DFT results

According to PBEsol + Landauer transport, H-decorated Σ7 (21-30)[0001] STGB of HCP Ru (solute in interstitial positions, 1.64 per nm² of boundary area) (remark: the same calculation in r2SCAN missed its lab check on pure metals' clean boundaries) has an increase in resistance-area product over the clean boundary of -0.001 fΩ m², a RA of 0.579 fΩ m², an average electron reflection coefficient of 45.8 % and a ballistic Landauer conductance per unit area of 0.7908 ×10¹⁵ S/m².